Calculated properties

Q: What does DFT (r2SCAN) give for LaNiBN in P4/nmm, No. 129?
A: The ω$_{p}$ is 4.60 eV, the root-mean-square Fermi velocity is 4.82 ×10⁵ m/s, the resistivity–mean free path product (ρλ) is 12.3 ×10⁻¹⁶ Ω m², the lowest free-carrier plasma energy is 3.70 eV, the maximum plasma frequency is 4.99 eV and the ρλ product along the best axis is 10.3 ×10⁻¹⁶ Ω m².

Task: estimate the DFT (r2SCAN) result for copper indium sulfide in P3m1, No. 156.
Answer: interband imaginary permittivity ε″ at 0.5 eV 4.8, interband imaginary permittivity ε″ at 0.75 eV 2.3, interband imaginary permittivity ε″ at 1 eV 1.8, interband imaginary permittivity ε″ at 1.25 eV 2.1, interband imaginary permittivity ε″ at 1.5 eV 2.1 and interband imaginary permittivity ε″ at 2 eV 2.8

Task: estimate the DFT (r2SCAN) result for Ca4Al6O12Te in I-43m.
Answer: electronic band gap at the r2SCAN level without SOC 3.67 eV

Task: estimate the r2SCAN+rVV10 result for K3CdBr5 in I4/mcm.
Answer: electron DOS effective mass 0.46 mₑ, effective density of states for electrons at T = 300 K 7.7e+18 cm⁻³, energy of the next conduction band above the lowest one 1.07 eV, effective mass of holes 3.8 mₑ, m$_{h}$* (DOS) 3.0 mₑ and effective DOS N$_{v}$ (T = 300 K) 1.3e+20 cm⁻³

Q: What does DFT (r2SCAN) give for scandium tin phosphide (Sc$_{2}$SnP) in R$\bar{3}$m, No. 166?
A: The real part ε$_{1}$ of the complex permittivity for 633 nm light is 1.0 and the imaginary relative permittivity (2nk) at 633 nm is 11.

Task: estimate the DFT (r2SCAN) result for zirconium titanium iridium antimonide (ZrTiIr$_{2}$Sb$_{2}$) in Pm, No. 6.
Answer: electron DOS effective mass 0.71 mₑ, effective density of states for electrons at T = 300 K 1.5e+19 cm⁻³, energy of the next conduction band above the lowest one 0.09 eV, effective mass of holes 0.78 mₑ, m$_{h}$* (DOS) 2.6 mₑ and effective DOS N$_{v}$ (T = 300 K) 1.1e+20 cm⁻³

Q: What does DFT (r2SCAN) give for Mg3BN3 in P4/mmm?
A: The effective mass of conduction electrons within the a–b plane is 0.27 mₑ and the effective mass of electrons along the crystallographic c axis is 0.55 mₑ.

Q: What does DFT (r2SCAN) give for SrCaPdAg intermetallic in Amm2, No. 38?
A: The small-sphere absorption in water over the 400–700 nm range is 34 μm²/μm³ and the small-sphere absorption in water over the 700–1350 nm range is 7.5 μm²/μm³.

Task: estimate the DFT (r2SCAN) result for tin dioxide in Pbcn, No. 60.
Answer: Sn 5s orbital occupancy per atom 0.6, barycentre of the filled part of the Sn 5s band referenced to the valence band edge E$_{v}$ -6.47 eV, Sn 5p orbital occupancy per atom 0.9, barycentre of the filled part of the Sn 5p band referenced to the valence band edge E$_{v}$ -3.69 eV, O 2p orbital occupancy per atom 5.0 and barycentre of the filled part of the O 2p band referenced to the valence band edge E$_{v}$ -2.25 eV

Task: estimate the DFT (r2SCAN) result for Ir$_{2}$ZnSn intermetallic in I4/mmm, No. 139.
Answer: ω$_{p}$ 6.66 eV, root-mean-square Fermi velocity 10.1 ×10⁵ m/s, resistivity–mean free path product (ρλ) 11.4 ×10⁻¹⁶ Ω m², lowest free-carrier plasma energy 5.86 eV, maximum plasma frequency 8.02 eV and ρλ product along the best axis 7.45 ×10⁻¹⁶ Ω m²

Q: What does r2SCAN+rVV10 give for Rb$_{3}$ICl$_{2}$ in P$\bar{3}$m1, No. 164?
A: The mean atomic volume is 39.1 Å³ per atom.

Q: What does r2SCAN+U give for MnVAsO6 in P-31c?
A: The average Bader volume per Mn atom is 10.0 Å^3, the average Bader volume per V atom is 6.2 Å^3, the average Bader volume per As atom is 5.7 Å^3 and the average Bader volume per O atom is 12.1 Å^3.